vdW-DF2 gives the (010) surface of Hf2TiN (space group Immm) (6.1 Å film) a DOS within ~0.2 eV of E_F of 0.757 states/eV per atom.
SCAN+rVV10 gives Cu2GeSeTe2 (space group No. 44) a DOS within ~0.2 eV of E_F of 0.225 states/eV per atom.
r2SCAN predicts that a NiCu2Al(11-20) slab (space group No. 160) (3.9 Å film) has a DOS within ~0.2 eV of E_F of 0.784 states/eV per atom.
r²SCAN+SOC predicts that a Nb5V(100) slab (space group No. 12) (14.5 Å film) has a DOS within ~0.2 eV of E_F of 1.179 states/eV per atom.
TM predicts that LaCoPdP2 (space group P4/nmm) has a DOS within ~0.2 eV of E_F of 0.414 states/eV per atom.
WC predicts that a Ba2Sr7(10-11) slab (space group No. 164) (10.5 Å film) has a DOS within ~0.2 eV of E_F of 0.842 states/eV per atom.
PBEsol predicts that NdIrP (space group No. 109) has a DOS within ~0.2 eV of E_F of 2.099 states/eV per atom, an electron spin polarization in an energy window around E_F of 73.70 % and a maximum local spin moment of 3.115 μB.
LDA gives a free-standing 2D crystal of IrPt2S6 (space group No. 12) (2 layers) a DOS within ~0.2 eV of E_F of 0.436 states/eV per atom.
r²SCAN+SOC gives a HfNb2N(100) slab (space group No. 129) (9.7 Å film) a DOS within ~0.2 eV of E_F of 0.779 states/eV per atom.
HSE06 gives a La2PtSe(10-10) slab (space group No. 166) (12.0 Å film) a DOS within ~0.2 eV of E_F of 0.498 states/eV per atom.
r2SCAN predicts that an InAu2Sb(110) slab (space group No. 123) (8.4 Å film) (remark: doubtful) has a DOS within ~0.2 eV of E_F of 0.345 states/eV per atom.
r2SCAN predicts that Li3TbBi2 (space group No. 164) has a DOS within ~0.2 eV of E_F of 0.745 states/eV per atom, an electron spin polarization in an energy window around E_F of -95.08 % and a maximum local spin moment of 5.943 μB.